{"formula": "amorphous gallium zinc oxide with an atomic Ga:Zn ratio of 5:1", "case": "Ga atom (neighbours O at 1.78, 1.85, 1.86 and 1.88 Å; nearest metal Ga at 3.05 Å; 2.3 Å from the defect) at an O vacancy holding two H (charge +1; as unbonded H and H on metal; the missing O was bonded to 3 Ga; nearest metals Ga at 1.7 Å, Ga at 2.1 Å, Ga at 2.5 Å, Ga at 3.0 Å and Ga at 3.4 Å)", "xc": "HSE06 on r²SCAN geometries", "remark": "a learned potential made the glass; this method's Ga and In couplings were 30 to 70% too small in two measured radicals; the isotropic part lacks core polarization; this form is never the stable one in HSE06", "isotropic ⁶⁹Ga hyperfine coupling [MHz]": -105, "principal ⁶⁹Ga hyperfine value (smallest in size) [MHz]": -100, "principal ⁶⁹Ga hyperfine value (middle in size) [MHz]": -107, "principal ⁶⁹Ga hyperfine value (largest in size) [MHz]": -109}
{"formula": "a-Ga2O3", "case": "Ga atom (neighbours O at 1.84, 1.85, 1.89 and 1.91 Å; nearest metal Ga at 3.11 Å; 3.72 Å from the defect) at an O vacancy holding one H (charge 0; as H on metal; the missing O was bonded to 3 Ga; nearest metals Ga at 1.8 Å, Ga at 2.2 Å, Ga at 2.2 Å, Ga at 3.0 Å and Ga at 3.2 Å)", "xc": "HSE06 on r²SCAN geometries", "remark": "not checked against measurements; a learned potential made the glass; this method's Ga and In couplings were 30 to 70% too small in two measured radicals; the isotropic part lacks core polarization; this form is never the stable one in HSE06", "isotropic ⁶⁹Ga hyperfine coupling [MHz]": 44.3, "principal ⁶⁹Ga hyperfine value (smallest in size) [MHz]": 43.2, "principal ⁶⁹Ga hyperfine value (middle in size) [MHz]": 43.7, "principal ⁶⁹Ga hyperfine value (largest in size) [MHz]": 46.1}
{"formula": "a-InGaZnO4", "case": "Ga atom (neighbours O at 1.82, 1.86 and 1.89 Å; nearest metal Ga at 3.19 Å; 1.73 Å from the defect) with the most spin in its sphere at an O vacancy (charge +1; the missing O was bonded to 1 In, 1 Ga and 1 Zn; nearest metals Ga at 1.7 Å, Zn at 2.1 Å, In at 2.4 Å, Zn at 3.0 Å and Ga at 3.5 Å)", "xc": "HSE06 on r²SCAN geometries", "remark": "not checked against measurements; a learned potential made the glass; this method's Ga and In couplings were 30 to 70% too small in two measured radicals; the isotropic part lacks core polarization; this form is never the stable one in HSE06", "isotropic ⁶⁹Ga hyperfine coupling [MHz]": 2130, "principal ⁶⁹Ga hyperfine value (smallest in size) [MHz]": 2055, "principal ⁶⁹Ga hyperfine value (middle in size) [MHz]": 2055, "principal ⁶⁹Ga hyperfine value (largest in size) [MHz]": 2281}
{"formula": "amorphous gallium zinc oxide with an atomic Ga:Zn ratio of 1:1", "case": "Ga atom (neighbours O at 1.84, 1.85, 1.86 and 1.95 Å; nearest metal Zn at 2.76 Å; 4.65 Å from the defect) at an O vacancy (charge +1; the missing O was bonded to 1 Ga and 2 Zn; nearest metals Zn at 1.6 Å, Zn at 2.0 Å, Ga at 2.8 Å, Ga at 3.2 Å and Ga at 3.4 Å)", "xc": "HSE06 on r²SCAN geometries", "remark": "not checked against measurements; a learned potential made the glass; this method's Ga and In couplings were 30 to 70% too small in two measured radicals; the isotropic part lacks core polarization; this form is never the stable one in HSE06", "isotropic ⁶⁹Ga hyperfine coupling [MHz]": 40.2, "principal ⁶⁹Ga hyperfine value (smallest in size) [MHz]": 38.9, "principal ⁶⁹Ga hyperfine value (middle in size) [MHz]": 39.2, "principal ⁶⁹Ga hyperfine value (largest in size) [MHz]": 42.5}